DFT-LDA run on BrLa5Sn3 [P63/mcm], neutral Sn vacancy (VSn), 36-atom cell finished: electronic density of states near the Fermi level (within about 0.4 eV) = 0.876 states/eV per atom
HSE12s+SOC run on MoTa4W [P4/mmm] finished: electronic density of states near the Fermi level (within about 0.2 eV) = 0.779 states/eV per atom
DFT (PBEsol) run on Ge7Rh5 [I4mm], Si incorporated on the Ge sublattice (SiGe) (site 1 of 3), 1 in 21 finished: substitutional energy = -0.23 eV
HSE06 hybrid DFT run on CaPtSi [P213], (001) surface, 9.5 Å film finished: computed band gap = 0.00 eV